When an O atom (neighbours In at 2.09 Å (which has 4 O), In at 2.16 Å (6 O), In at 2.17 Å (6 O), In at 2.39 Å (6 O)) in a-InGaZnO4 (cooling rate 3 K/ps) (quenched, defect-free, sample ID 3, 1 eV broadening applied, energy calibrant: measured ZnO peak) is calculated with LAK with a full core hole on r2SCAN geometries (remark: not checked against measurements; a learned potential made the glass), the peak cross-section of the O K-edge absorption (1st of 3 peaks) is 0.83 Mb, the peak cross-section of the O K-edge absorption (2nd of 3 peaks) is 0.81 Mb and the peak cross-section of the O K-edge absorption (3rd of 3 peaks) is 0.36 Mb.